otherwise H-terminated Si(001)-2×1, band of the Ge-C stretch of CH3 bonded to Ge (one mode per cell) at the reacting site after the step SiH3CH3(g) → SiH3* + CH3* (at neighbouring atoms of two dimers in one row (bare Ge and bare Ge)), simulation cell of 2.4 nm² / r2SCAN+rVV10 (remark: the product may have lower forms) / mean bond length ⟨r⟩ of the stretching bonds: 1.970 Å / bond-projected interatomic force constant in Cartesian coordinates: 11.4 eV/Å²
amorphous SiO2 with 4.1 OH per nm², band of the O-H stretch of OH bonded to Si (2 modes per cell) at the reacting site before the step O-H* + HfCl4 → O-HfCl3* + HCl, 1.5 nm² cell / r2SCAN+rVV10 (remark: one small patch, and a learned potential made the glass) / mean bond length ⟨r⟩ of the stretching bonds: 0.960 Å / bond-projected interatomic force constant in Cartesian coordinates: 50.7 eV/Å²